First-principles data

TiZrCN (space group P4/mmm, #123)
functional: SevenNet-0 (machine-learned potential)
energy of formation: -1.3 eV/atom

ordered W0.4Mo0.6 (space group C2/m, #12)
functional: GGA-PBE
density of states within about 0.2 eV of the Fermi level: 0.576 states/eV per atom

ordered WSe1.5Te0.5 (space group P-3m1, #164)
functional: rVV10
lattice constant a: 3.411 Å
lattice constant c: 26.95 Å

lutetium hexaboride (LuB6) (space group Pm-3m, #221)
functional: optB86b-vdW
density of states within about 0.4 eV of the Fermi level: 0.119 states/eV per atom

CoAuInBi (space group Pmn21, #31), (010) slab, 14.2 Å thick
functional: GGA-PBEsol
theoretical band gap: 0.0 eV

ordered Cd0.5Zn0.5Se (space group P3m1, #156), (11-20) slab, 6.2 Å thick
functional: DFT-LDA
electron affinity: 4.2 eV

cubic zinc selenide, (110) slab, 6.0 Å thick
functional: PET-OMat-S (machine-learned potential)
surface energy: 0.3 J/m2
lab value: surface energy = 0.6 J/m² ((110) face, fracture energy, fracture experiments)

platinum diselenide (PtSe2), v_Se⁰ center in a sheet, 36 atoms/cell
functional: DFT-LDA
theoretical widest gap near the Fermi level: 0.605 eV
theoretical gap between filled and empty levels: 0.605 eV

TiSnSe2Te2 (space group Pm), sheet, 1 layer
functional: r²SCAN+rVV10
theoretical band gap: 0.0 eV

CoFe (space group Cmmm, #65), v_Fe⁰ center, Co-rich limit, 32-atom supercell
functional: GGA-PBEsol
defect formation energy: 1.9 eV

Mo3S4Se2, neutral S vacancy (site 2 of 4) in a sheet, 27-atom cell
functional: DFT-LDA
ionization energy: 5.7 eV

ordered ScTa0.5Nb0.5N2 (space group P-6m2, #187)
functional: GGA-PBE
lattice constant a: 3.078 Å
lattice constant c: 10.62 Å
density: 7.998 g/cm³
mean distance to the nearest neighbour: 2.217 Å
shortest distance between two atoms: 2.214 Å